Computed values

With r2SCAN meta-GGA, we obtain for CsDyMo2O8 (P2/c, No. 13) (remark: 4f levels left out) a theoretical bandgap energy of 3.93 eV.